We ran r2SCAN on Y2GaSi2 (space group Immm) and found that its net spin moment is 0.00 Bohr magnetons per atom.
We ran PBEsol on Ge₄MoO₁₁ (space group P1̄, no. 2) and found that its net spin moment is 0.00 Bohr magnetons per atom.